Simulation summary

| crystal | space group | case | functional | remark | result |
|---|---|---|---|---|---|
| fluorinated α-Al2O3(1-102), with 8.2 terminal F and 8.2 bridging F per nm² | - | recoil ejection of F from the surface, F atom 0.01 Å below the topmost atom, with 1 F-Al bond to the surface, recoil along the outward surface normal, 1.22 nm² cell, 0 K | RPBE on r2SCAN geometries | not checked against measurements | energy cost of removing a neutral fluorine atom with all atomic positions fixed 6.60 eV |
| dissociative attachment process e + HfHF → H⁻ + HfF in the gas phase | - | - | B2GP-PLYP-D3(BJ)//ωB97X-D3(BJ) | not checked against measurements | 0 K thermochemical threshold energy 2.04 eV |
| Si(100)-(2×1), with one F on each dimer atom | - | C atom (in C3H9Si; bonded to 3 H and Si; one of 3 alike) of reacted SiHMe3 (split into C3H9FSi (with F from the slab, with no bond to the surface) and H (on Si)), coverage 0.85 per nm² | r2SCAN ΔSCF on r2SCAN+rVV10 geometries | its lab check passed, but had no case like this; other products may be lower | C 1s core ionization energy (relative to the vacuum level of the surface with no adsorbate, calibrated using one experimental peak) 290.01 eV |
| TiN(001)/HfO$_{2}$(010)/TiN(001) heterostructure with HfO$_{2}$ in the monoclinic phase | - | Hf atom (bonded to 1 H at 1.95 Å, 5 O at 2.01 to 2.50 Å and 1 N at 2.52 Å; bonded to the added H; 2.6 Å into the monoclinic HfO2(010) from the electrode's outer plane) at H on O's site (1.8 Å into the monoclinic HfO2(010) from the electrode's outer plane) in a stack | PBEsol ΔSCF on r2SCAN geometries | atoms' shifts narrowly missed their lab check; one small model of the interface; the stack has a lower, rebuilt form; a final state screened by an electron from the metal, up to 1 eV under the poorly screened one; the oxide's binding energies are probably too high | Hf 4f binding energy relative to gas-phase HfF$_{4}$ (solid referenced to the Fermi level, gas to the vacuum level) -8.15 eV |
| electron-induced heterolytic cleavage C$_{2}$F$_{3}$I → C$_{2}$F$_{3}$⁺ + I⁻ in the gas phase | - | parent molecule: trifluoroiodoethylene | CCSD(T)//ωB97X-D3(BJ) | not checked against measurements; a ground state's spin is unsure | 0 K thermochemical threshold energy 10.03 eV |
| polar orthorhombic (Pca21) ZrO2 with Gd on 6.25% of the cation sites and compensating vacancies on 1.56% of the O sites | - | (001) film at -3% biaxial strain, one quasi-random Zr30Gd2O63 cell | r2SCAN+rVV10 | - | average Bader charge of Gd 2.21 e; average Bader charge of Zr 2.68 e; average Bader charge of O -1.35 e |
| amorphous TiO$_{2}$ with 4.1 OH/nm² | - | reaction O-H* + TiCl4 → O-TiCl3* + HCl at a full inhibitor layer of butanethiol (bound by BuSH + OH* → C4H9S* + H2O; 2.7 per nm²), less one molecule per cell,, slab cell with a surface area of 1.46 nm² | rev-vdW-DF2//r2SCAN+rVV10 | not checked against measurements; one patch of a glass that a learned potential made | reaction energy from the separated reactants to the adsorbed products -0.49 eV; ΔE$_{rxn}$ (separated reactants → separated products) -0.31 eV |
| bare Mo(110) versus amorphous SiO2 with 4.1 OH per nm² | - | initial uptake of MoCl5 after the inhibitor acetone (100 Pa; a full layer wherever it stays), precursor at 10 Pa | transition-state theory on r2SCAN+rVV10 (no better than guessing on published processes) | this method missed its lab check on sticking probabilities; first steps on ideal surfaces, not a film's selectivity; one patch of a glass that a learned potential made; the slab has a lower form; this approach missed its lab check on selectivity; uptake on Mo(110) is rough; uptake on SiO2 may be too low | log10 of the relative uptake rate on Mo(110) versus SiO$_{2}$ at 250 °C 0.9 |
| one HF molecule on free-standing monolayer h-BN with a divacancy | - | - | HSE06-D3(BJ) on r2SCAN+rVV10 geometries | r2SCAN+rVV10 missed its lab check on the few such cases measured; the molecule can also react with the sheet | physisorption binding energy E$_{b}$ (negative for a bound state) -0.280 eV |
| gas-phase dissociative ionization e⁻ + As(vinyl) → As⁺ + C2H3 + 2 e⁻ | - | - | ωB97M-V//ωB97X-D3(BJ) | not checked against measurements; an atom's spin-orbit lowering may be too small | 0 K thermochemical threshold energy 12.49 eV |
| In-Ga-Zn oxide (amorphous, 3:1:1 metal atomic ratio) | - | O atom (bonded to 2 In and 1 Ga at 1.84 to 2.16 Å), quenched sample no. 4, free of defects | r2SCAN with semicore states | such values missed their lab check; a learned potential made the glass | ¹⁷O NMR quadrupolar coupling parameter C_Q 4.80 MHz |
| amorphous InGaZnO4 (cooled at 270 K/ps) | - | O atom (bonded to 2 In and 1 Ga; to 2 In, 1 Ga and 1 Zn without the defect; 3.18 Å from the defect) at an O vacancy (charge +2; the missing O was bonded to 3 In and 1 Ga; nearest metals In at 2.0 Å, In at 2.2 Å, Ga at 2.8 Å, In at 2.8 Å and In at 3.5 Å) | HSE06 on r2SCAN geometries | such values missed their lab check; a learned potential made the glass; the structure isn't a minimum in HSE06; includes a lasting rearrangement of the glass | ¹⁷O NMR quadrupolar coupling parameter C_Q 5.74 MHz |
| ZrO$_{2}$:Sr (Pca2₁, 3.12% cation-site substitution, 1.56% of O sites vacant for charge balance) | - | biaxially strained (+2%) (111) film, single Zr$_{31}$SrO$_{63}$ SQS, coherent polarization reversal by exchange of the polar and nonpolar spacer layers | PBEsol | the same calculation in r2SCAN+rVV10 missed its lab check; real films switch at far lower fields | intrinsic E$_{c}$ from the steepest slope of the path (forward) 5.8 MV/cm; theoretical intrinsic coercivity from the steepest slope of the polarization-reversal path, backward 6.0 MV/cm |
| SiF$_{2}$CH$_{3}$* dissociation to SiFCH$_{3}$* + F* on Ni-terminated δ-Ni$_{2}$Si(100) (cell axes ordered b < a < c) | - | - | RPBE//rev-vdW-DF2 | not checked against measurements | ΔE$_{rxn}$ (species adsorbed separately) 0.71 eV |
| initially bare AlN(10$\bar{1}$0) surface at HCl coverage of 4.3 nm⁻² | - | reaction HCl(g) → HCl(surface, split or whole), A = 0.93 nm² per surface cell | r2SCAN+rVV10 | not checked against measurements | mean reaction energy between zero coverage and this coverage -3.58 eV; coverage-averaged reaction energy, 3.2 nm⁻² → this coverage -3.65 eV |
| titanium disilicide | Cmcm | O trapped at a vacancy of Si, lowest in energy of the symmetry-distinct Si sites, O coordination: 1 Si + 2 Ti | r2SCAN | - | O vibrational energy ħω (lowest of three modes, frozen host lattice) 36 meV; ħω_2 of O in the frozen host (ω$_{1}$ ≤ ω$_{2}$ ≤ ω$_{3}$) 44 meV; highest O vibrational frequency ħω in the rigid-lattice approximation 67 meV |